Computed values

DFT-HSE06 run on PdNaBr4 (P2_1/c, monoclinic) finished: calculated bandgap = 1.5 eV
r2SCAN+U run on CrK3F6 (Fm-3m, cubic) finished: width of the fully spin-polarized energy window below the VBM = 2.43 eV, opposite-spin conduction band edge above the CBM = 0.69 eV